First-principles data

trigonal CaLuHfN₃ (No. 151), neutral N vacancy, at the N-rich extreme | r²SCAN | formation energy 3.44 eV
orthorhombic K₃Sr₅Sm₄AsS₁₁ (No. 51), neutral S vacancy, at the S-rich extreme | r²SCAN+rVV10 | formation energy 4.92 eV
orthorhombic PbB₂O₄ (No. 60), neutral O vacancy, at the O-rich extreme | r²SCAN | formation energy 5.74 eV
hexagonal Zr₂GaN (No. 194), neutral N vacancy, at the N-rich extreme | r²SCAN | formation energy 4.80 eV
monoclinic MgMo₂O₇ (No. 15), neutral O vacancy, at the O-rich extreme | r²SCAN | formation energy 4.29 eV
monoclinic Li₂MgAl₂S₅ (No. 4), neutral Mg vacancy, at the Mg-rich extreme | r²SCAN | formation energy 6.36 eV
tetragonal MnFeNi₄Rh₂ (No. 139), neutral Ni vacancy, at the Ni-rich extreme | r²SCAN | formation energy 1.89 eV
triclinic Sn₄W₄O₁₇ (No. 1), neutral O vacancy, at the O-rich extreme | r²SCAN+U | formation energy 1.75 eV